Computed values

AgCrLiO4 in I-4 by mBJ => electron effective mass 2.75 m0